EV93 predicts that orthorhombic HgO ((001)-plane biaxial strain: -2%) has a computed smallest direct gap of 1.908 eV.